First-principles data

The (11-20) surface of Nb4V2Mo3 (space group P-3m1) (4.5 Å film) was studied in vdW-DF-cx, where its density of states within about 0.2 eV of the Fermi energy equals 1.559 states/eV per atom. Within r2SCAN, a (010) slab of tantalum platinum silicide TaPt$_{2}$Si$_{3}$ (space group Pmc2$_{1}$, orthorhombic) (9.3 Å slab) is found to have a density of states within about 0.2 eV of the Fermi energy of 0.361 states/eV per atom. Within PBEsol, GePd$_{5}$RuSi$_{2}$ (space group Amm2, orthorhombic) is found to have a density of states within about 0.2 eV of the Fermi energy of 0.461 states/eV per atom, a VRH shear modulus G of 46.68 GPa, a polycrystalline Young's modulus (Hill) of 129.7 GPa, a ν$_{VRH}$ of 0.389, a longitudinal wave velocity of the polycrystalline aggregate of 5.101 km s⁻¹ and a S-wave velocity of the polycrystalline material of 2.172 km s⁻¹. The (0001) surface of Mg3La (space group P63/mmc) (10.5 Å film) was studied in vdW-DF-C09 (remark: doubtful), where its density of states within about 0.2 eV of the Fermi energy equals 0.882 states/eV per atom. Within PBEsol, a (010) slab of Pd-Cu-Zn compound PdCu$_{5}$Zn$_{6}$ (space group Cmmm, orthorhombic) (5.7 Å slab) is found to have a density of states within about 0.2 eV of the Fermi energy of 0.343 states/eV per atom. The (001) surface of V2Ru (space group Cmcm) (8.4 Å film) was studied in PBEsol, where its density of states within about 0.2 eV of the Fermi energy equals 1.078 states/eV per atom. A (10$\bar{1}$0) slab of Mg-Y-Ir-Au compound Mg$_{3}$Y$_{3}$Ir$_{2}$Au (space group P$\bar{6}$2m, hexagonal) (6.4 Å slab) was studied in HSE06, where its density of states within about 0.2 eV of the Fermi energy equals 0.478 states/eV per atom. A (100) slab of lanthanum tantalum germanide LaTaGe (space group P4/nmm, tetragonal) (8.1 Å slab) was studied in PBEsol, where its density of states within about 0.2 eV of the Fermi energy equals 0.892 states/eV per atom.